DFT (r2SCAN) gives diffusion of the Si self-interstitial along the Σ9 (221)[1-10] symmetric tilt grain boundary in fluorite CoSi2 (remark: not checked against measurements; the defect's lowest form includes an antisite, and might come apart) a segregation energy from the same defect in bulk CoSi2 (negative if bound) of -0.19 eV.